Calculated properties

DFT-PBEsol predicts that Ti3GeO8 in P2 has an average distance between Ge and its 6 nearest neighbours of 1.910 Å and an average distance between Ti and its 6 nearest neighbours of 1.966 Å. DFT-PBE gives the (10-10) surface of Ti2VCN2 in P-3m1 (7.8 Å film) (remark: doubtful) a γ_surf of 2.59 J/m². DFT-PBE predicts that a (0 1 0) slab of strontium magnesium tetrafluoride in Cmc2₁, no. 36 (22.1 Å film) has a γ_surf of 0.36 J/m². DFT-PBEsol gives a (0 1 0) slab of SiGe₂N₄ in P2₁/m, no. 11 (4.5 Å film) a VBM depth below vacuum of 6.03 eV. vdW-DF-C09 gives the (001) surface of AgCu in C2/m (12.9 Å film) a work function of 4.39 eV. DFT-PBE predicts that the point defect Al_Zn in MgZnSn₂O₆ in R3, no. 146 (1 in 4) has a cell parameter a of 5.350 Å, a unit-cell edge length c of 14.23 Å, an average distance from the dopant site to its 3 nearest neighbors of 1.943 Å and a per-atom volume change ΔV/V0 of -0.508 %. DFT-PBE predicts that the (10-10) surface of wurtzite InN in P63mc (6.2 Å film) has a VBM depth below vacuum of 5.18 eV. HSE06@PBE predicts that a (0 1 0) slab of sinoite (disilicon dinitride oxide) (5.5 Å film) has a computed direct band gap of 4.162 eV. PBEsol+D3(BJ) gives the (0001) surface of alpha-quartz SiO2 in P3121 (7.4 Å film) an EA of 5.05 eV. Experimentally, SiO2 (amorphous) has an electron affinity of 0.9 eV (300 K, approximate). MACE-MPA-0 (machine-learned potential) predicts that Ga4Al4P7As in P3m1 has an E_form of -0.51 eV atom⁻¹. DFT (LDA) gives the point defect Oᵢ⁰ in Al₃InN₄ in Pm3̄m, no. 221 (32-atom cell) a maximum atomic displacement in the host lattice of 0.678 Å. DFT-PBEsol predicts that the (10-10) surface of NiFe in R-3m (5.0 Å film) has a total magnetic moment per atom of 1.74 μB per atom. DFT-PBEsol gives Ti₂GeO₆ in C2, no. 5 (remark: doubtful) a direction-averaged hole mass mh (harmonic mean) of 2.780 m0. DFT-PBE gives the (11-20) surface of La2SbBi in R-3m (9.2 Å film) (remark: doubtful) a near-Fermi-level density of states (DOS, window half-width ≈ 0.2 eV) of 0.261 states/eV per atom. DFT (r2SCAN) gives Sb substituting for Sn in SnSi9 in R3m (1 in 4) an energy of substitution of 0.40 eV. DFT-PBEsol gives the (11-20) surface of NiMoP2 in P63/mmc (8.3 Å film) a work function of 4.76 eV.